Computed values

When O migration along the hcp Ti (10-12)[1-210] symmetric tilt GB is calculated with PBEsol (remark: the same calculation in r2SCAN missed its lab check; not relaxed in its magnetic state), the relative energy of interstitial O, referenced to the most stable O state there is 0.00 eV.